DFT results

- hydroxylated monoclinic HfO₂ (001) with a bridging OH density of 7.6 nm⁻², reaction O-H* + AlEt3 → O-AlEt2* + C2H6 (first ligand exchange), A_cell = 1.06 nm²: transition-state theory on HSE06-D3(BJ)//r2SCAN+rVV10 (remark: r2SCAN+rVV10 missed its lab check on barriers) log10 k for the surface reaction of the adsorbed reactant (k in s⁻¹, 100 °C) 9.3, log10 k for the surface reaction of the adsorbed reactant (k in s⁻¹, 200 °C) 10.1, log10 k for the surface reaction of the adsorbed reactant (k in s⁻¹, 300 °C) 10.5, log10 k for the surface reaction of the adsorbed reactant (k in s⁻¹, 400 °C) 10.9
- initially clean Al(110) surface with Cl at a coverage of 4.4 × 10¹⁴ cm⁻², recoil ejection of Al from the surface, one trajectory following a 10.26 eV push of Al directly away from the surface along its normal, 7 Al-Al and 2 Al-Cl bonds holding it, 2.12 Å beneath the uppermost atom, 0.90 nm² cell at 0 K: r2SCAN molecular dynamics outward normal displacement of Al at t = 86.51 fs 3.53 Å, outward normal displacement of Al at t = 106.32 fs 4.07 Å, outward normal displacement of Al at t = 123.97 fs 4.52 Å, outward normal displacement of Al at t = 147.08 fs 5.04 Å